Simulation summary

Crystal  Space group  System  Method  Remark  Result
hexagonal close-packed titanium  -  -  DFT (PBEsol)  -  density of states within about 0.2 eV of the Fermi energy 1.049 states/eV per atom
intermetallic Nb6CoCu  Pm-3  -1.6% axial strain in the [001] direction  DFT (PBEsol)  -  density of states within about 0.2 eV of the Fermi energy 0.951 states/eV per atom; energy difference ΔE with respect to the unstrained lattice 4.585 meV per atom; uniaxial stress (tension positive) -5.656 GPa
nickel zinc gallium antimonide Ni3Zn3GaSb  Amm2  biaxial ε∥ = -1.2%, (001) plane  WC  -  density of states within about 0.2 eV of the Fermi energy 0.427 states/eV per atom
tantalum(IV) carbide  P63/mmc  -  DFT (PBE)  -  density of states within about 0.2 eV of the Fermi energy 0.425 states/eV per atom; average electron speed at the Fermi level 6.221 10⁵ m/s
intermetallic Fe2PtPd3Ni2  Pmm2  biaxial ε∥ = +1.6%, (001) plane  PW91  -  density of states within about 0.2 eV of the Fermi energy 0.819 states/eV per atom; spin polarization near EF -57.85 %; maximum atom-resolved spin moment 3.080 μB
B2 cobalt monoaluminide  Pm-3m  +4.5% axial strain in the [111] direction  r2SCAN meta-GGA  -  density of states within about 0.2 eV of the Fermi energy 0.393 states/eV per atom; average electron speed at the Fermi level 3.230 10⁵ m/s
InGaSe3  R3c  on the lattice of InGaS3  DFT (PBE)  doubtful  density of states within about 0.2 eV of the Fermi energy 0.011 states/eV per atom
intermetallic V3Fe3Co2  P-4m2  biaxial ε∥ = +1%, (001) plane  DFT (PBEsol)  -  density of states within about 0.2 eV of the Fermi energy 0.877 states/eV per atom; spin polarization near EF 5.91 %; maximum atom-resolved spin moment 2.282 μB; energy difference ΔE with respect to the unstrained lattice 2.146 meV per atom; direction-averaged in-plane stress σip (positive for tension) 3.160 GPa
hafnium zirconium copper boride HfZrCu6B  P4mm  -  vdW-DF-cx  -  density of states within about 0.2 eV of the Fermi energy 0.784 states/eV per atom
C1 N1 Nb1 Zr1  R3m  -  DFT (PBEsol)  -  density of states within about 0.2 eV of the Fermi energy 0.337 states/eV per atom; average electron speed at the Fermi level 6.563 10⁵ m/s
vacancy-ordered double perovskite Rb2MoCl6  -  -  DFT (PBE)  -  density of states within about 0.2 eV of the Fermi energy 0.675 states/eV per atom; spin polarization near EF 100 %; maximum atom-resolved spin moment 1.689 μB
1T-palladium diselenide  P-3m1  -  rVV10  -  density of states within about 0.2 eV of the Fermi energy 0.447 states/eV per atom; energy relative to the Pbca phase -19.55 meV per atom